DFT results

BiGeSbO₆ (P312)
functional: DFT (r2SCAN)
mean force-constant self-term for Bi: 140 N/m
mean force-constant self-term for Ge: 408 N/m
mean force-constant self-term for Sb: 608 N/m
mean force-constant self-term for O: 226 N/m